compound; space group; system; functional; remark; result
Pt4CuAl7; R3m; neutral O interstitial, 48-atom cell; r2SCAN; -; D(E) averaged from about 0.4 eV below to about 0.4 eV above EF 0.363 states/eV per atom
L12 VRh3; -; Fe(V), site fraction 1/8; r2SCAN; -; ΔE_sub 1.12 eV
V6Cr5Al; Immm; Fe substituting for V (next to 2 Al, 6 Cr and 6 V), 8.33% Fe; r2SCAN; -; "unit-cell edge length a 4.078 Å; b 5.843 Å; unit cell dimension c 12.39 Å; mean distance between the dopant and its 14 nearest neighbours 2.669 Å; volume change per atom -1.214 %"
TiVMn2S8; P-1; -; r2SCAN; doubtful: it includes the strain energy of another functional's geometry; ΔHf -1.02 eV/atom
TaPt5; -; thin (110)-oriented layer, ~14 Å thick ({311} of the parent cubic lattice), outermost Pt replaced by Rh; PBEsol; -; D(E) averaged from about 0.2 eV below to about 0.2 eV above EF 0.914 states/eV per atom
MnPt7Ge2Bi2; I4/mmm; Mn(Ge) (q = 0), relative to the pure elements, supercell of 24 atoms; WC; doubtful: it includes the strain energy of another functional's geometry; ΔEf 2.15 eV
α-PbO2-type SnO2; Pbcn; Ru(Sn), site fraction 1/8; HISS; doubtful: differences from other cells or methods may come from unequal k-meshes, smearings or other settings; maximum site-projected spin moment 1.427 μB
MoCr4; I4/m; -; r2SCAN+rVV10; -; atomic volume 12.2 Å³ per atom
(100)-oriented V2MoB4 surface; Immm; film thickness 4.5 Å; r2SCAN+SOC; doubtful: it includes the strain energy of another functional's geometry; γ_surf 3.52 J m⁻²
(100)-oriented TaAsTe surface; Immm; film thickness 3.6 Å; r2SCAN; -; D(E) averaged from about 0.2 eV below to about 0.2 eV above EF 0.678 states/eV per atom
Ba2TlPCl2; P-6m2; Cl(P) (q = 0), relative to the pure elements, supercell of 24 atoms; AM05; -; ΔEf -3.00 eV
In2AlGaO6; Cm; -; DD-r2SCANH; -; "E_onset (α = 10 μm⁻¹) 5.908 eV; optical reflectivity at a wavelength of 589 nm 7.627 %; 589 nm refractive index 1.763; k at 589 nm 0.000; 193 nm refractive index 2.032; k at 193 nm 0.267"
AuGaSe2; Cc; V(Au) (q = 0), 32-atom supercell; PBEsol; -; "mean radial displacement of the defect's first coordination shell (positive outward) -0.278 Å; largest atomic shift in the host crystal 0.422 Å"
H6Cu3NiO6Cl2; R-3m; neutral O interstitial, 36-atom cell; PBEsol+DMFT; -; "highest long-lived on-site d-electron moment in the paramagnetic (PM) phase 1.870 μB; largest instantaneous d-shell moment m_inst 1.903 μB"
K5AuCl4; C2/m; -; r2SCAN; -; "unit-cell edge length a 14.98 Å; b 4.481 Å; unit cell dimension c 11.07 Å"
Cu2GeS3; Imm2; Br substituting for S (next to 2 Cu and 2 Ge), 1 in 15; r2SCAN; -; D(E) averaged from about 0.4 eV below to about 0.4 eV above EF 0.187 states/eV per atom
BaNb4O6; Cmmm; P(O) (4-fold site), site fraction 1/18; HSE06; -; D(E) averaged from about 0.4 eV below to about 0.4 eV above EF 0.185 states/eV per atom
K4Ca4As3P; I4mm; -; LDA; -; computed VBM–CBM gap 1.28 eV
Sc4Ir3Ag; R-3m; (11-20) surface, 9.1 Å film; HSE06; -; computed VBM–CBM gap 0.00 eV
Ti4FePd3; P4/mmm; -; PBEsol; without LO-TO splitting; maximum zone-center phonon frequency (no LO-TO splitting) 308 cm⁻¹
(010)-oriented Sc2Pt4AlGe surface; Amm2; film thickness 8.8 Å; r2SCAN; -; D(E) averaged from about 0.2 eV below to about 0.2 eV above EF 0.389 states/eV per atom
SiBiTe3; P-31m; -; PBEsol+D3; doubtful: the gap is so narrow that the bands may be inverted; electron effective mass m* 0.16 m0
TaMn2Si; Fm-3m; -; PBEsol+DMFT; -; "highest long-lived on-site d-electron moment in the paramagnetic (PM) phase 0.392 μB; largest instantaneous d-shell moment m_inst 1.846 μB; QP mass enhancement 1.455"
Zr3Ni4Bi2Sb2; Fmm2; Lu(Zr) (site 2 of 2), site fraction 1/9; rev-vdW-DF2; -; "computed maximum bandgap in the neighbourhood of the Fermi energy 0.328 eV; computed gap between the highest occupied and lowest unoccupied levels 0.000 eV"